Calculated properties

Within r²SCAN+rVV10//rev-vdW-DF2, Ta2Si (I4/mcm) is found to have a ΔHf(298 K), harmonic approximation of -0.619 eV atom⁻¹. Within rev-vdW-DF2, IrF4 (Fdd2) (remark: not checked against measurements; open d shells are described poorly without a U) is found to have a harmonic formation enthalpy at 298 K relative to solid Ir and gaseous F2 at 1 bar of -1.414 eV atom⁻¹. Within optB88-vdW//rev-vdW-DF2, MoAl5 (P6322) is found to have a ΔHf(298 K), harmonic approximation of -0.232 eV atom⁻¹. Within rev-vdW-DF2, W2B (I4/mcm) (remark: not checked against measurements) is found to have a ΔHf(298 K), harmonic approximation of -0.269 eV atom⁻¹. Within optB88-vdW//rev-vdW-DF2, Pd15P2 (R-3) (remark: not checked against measurements; counts from a falsely ferromagnetic state of an element) is found to have a ΔfH at T = 298 K, harmonic, referenced to Pd(s) + black P of -0.231 eV atom⁻¹. ZrCl4 (P2/c) was studied in r²SCAN+rVV10//rev-vdW-DF2 (remark: not checked against measurements; has imaginary modes), where its harmonic formation enthalpy at 298 K relative to solid Zr and gaseous Cl2 at 1 bar equals -2.147 eV atom⁻¹.